crystal	space group	system	method	remark	maximum zone-center phonon frequency (no LO-TO splitting) [cm⁻¹]
Sc2SnSiO7	#8	lattice parameters set to Sc2SnGeO7 values	PBEsol	without LO-TO splitting	1013
elemental fluorine	#176	at p = 2 GPa	r²SCAN+D3(BJ)	without LO-TO splitting	1041
YZrIn2	#225	-	HISS	without LO-TO splitting	167
IrAl7	#65	-	HSE06	without LO-TO splitting	390
Nb3Se2	#166	-	PBEsol	without LO-TO splitting	275
Sr6PtAg	Amm2	-	r2SCAN	without LO-TO splitting	124
HfNbSe2Te2	#164	lattice parameters set to HfTiSe2Te2 values	HSE06+D3(BJ)	without LO-TO splitting	296
TiSi2C3	#156	+1% (10-10) biaxial strain	PBEsol	without LO-TO splitting	797
MgHgTe2	P3m1	-	PBEsol	without LO-TO splitting	243
Be2CdZnO4	#156	-	r2SCAN	without LO-TO splitting	972
GeSi5C5Sn	#156	-	r2SCAN	without LO-TO splitting	879
CsLiTeO4	#216	-	r²SCAN+D4	without LO-TO splitting	867